Calculations on interstitially dissolved C at the Σ3 (111)[11̄0] symmetric tilt grain boundary in CsCl-type NiAl (solute concentration per unit boundary area: 1.76 nm⁻²) with r2SCAN + Landauer transport (remark: this method missed its lab check on pure metals' clean boundaries; may not be converged) yield a specific resistance added to the clean boundary's of 0.253 fΩ m², a specific resistance of 0.953 fΩ m², a mean electron reflection probability of 50.7 % and a Landauer conductance per area of 0.5324 ×10¹⁵ S/m². With scalar-relativistic ωB97M-V, we obtain for a free pair of neutral yttrium and tin atoms (zero of energy at infinitely separated atoms, lowest electronic state obtained) (remark: not checked against measurements) an interaction energy (0.3 Å apart) of 11408.5 eV, an interaction energy (0.35 Å apart) of 7836.9 eV, an interaction energy (0.4 Å apart) of 5418.6 eV, an interaction energy (0.45 Å apart) of 3845.6 eV, an interaction energy (0.5 Å apart) of 2827.3 eV and an interaction energy (0.6 Å apart) of 1636.2 eV. With optB88-vdW on rev-vdW-DF2 geometries, we obtain for an ordered monolayer of the amine C10H6F17N (R-NH2 → RNH2*, R = 1H,1H,2H,2H-perfluorodecyl) on bare Mo(110) (remark: not checked against measurements; a small difference, which magnifies errors) a reaction energy per added molecule (on going from 2.38 to 2.86 per nm², negative if favourable) of -2.4 eV and a reaction energy per added molecule (on going from 2.86 to 3.58 per nm², negative if favourable) of -1.7 eV. With ωB97M-V//ωB97X-D3(BJ), we obtain for the gas-phase dissociation MoOCl(NEtMe)⁺ → MoCl(NEtMe)⁺ (rearranged) + O (remark: not checked against measurements) a dissociation energy at 0 K of 5.71 eV. Calculations on gaseous CF2BrI (name: bromodifluoroiodomethane) with binary-encounter-Bethe (BEB) theory on Hartree-Fock orbitals with an ωB97M-V threshold (remark: not checked against measurements) yield a total electron-impact ionization cross section at 100 eV of 11.1 Å², a total electron-impact ionization cross section at 200 eV of 8.90 Å², a total electron-impact ionization cross section at 500 eV of 5.30 Å² and a total electron-impact ionization cross section at 1000 eV of 3.24 Å². With RPBE//rev-vdW-DF2, we obtain for MoCl₄ adspecies on the Si termination of Mo₅Si₃(110) (remark: the same calculation in rev-vdW-DF2 missed its lab check; a bond is so stretched that an adsorbate may be little more than its pieces; some starts fell apart, so it may be short-lived) an adsorption energy (negative if bound) of -1.77 eV and a formation energy (against Mo(s), HCl(g) and H2(g)) of -2.46 eV. With PBE0-D3(BJ)/SMD//B3LYP-D4 with no outer waters and a literature proton hydration energy, we obtain for the aqueous equilibrium [Fe(NH3)3(H2O)3]³⁺ ⇌ [Fe(NH3)3(OH)(H2O)2]²⁺ + H⁺ (remark: the same calculation in ωB97M-V/SMD missed its lab check; the method's mean absolute error on like measurements is 4.1 log units) a pKa at 25 °C of -2.7. Calculations on cyclo[C(CH₂CH₃)CH₂CH₂CH₂CH]* on Al/Ir-terminated IrAl(110) with RPBE//rev-vdW-DF2 (remark: the same calculation in rev-vdW-DF2 missed its lab check) yield an adsorption energy (negative if bound) of 0.20 eV and a formation energy (against CH4(g) and H2(g)) of 7.00 eV.